ZnAuPt2Ba4 in #187; r2SCAN; cell volume per atom 39.5 A^3/atom
PtPdSe4 in #29, 2 + 2 superlattice; PET-OMAD-S (machine-learned potential); cell volume per atom 19.3 A^3/atom
InKO2 in #194; HSE06; cell volume per atom 14.5 A^3/atom
PTeS2 in #1; PET-OMat-S (machine-learned potential); cell volume per atom 34.4 A^3/atom
TiRu2Nb in #123; revTPSS; cell volume per atom 15.0 A^3/atom
PtCeSi in #109; PET-OMat-S (machine-learned potential); cell volume per atom 20.9 A^3/atom
ordered Mg0.5Cd0.5Te in #123; r2SCAN; cell volume per atom 27.4 A^3/atom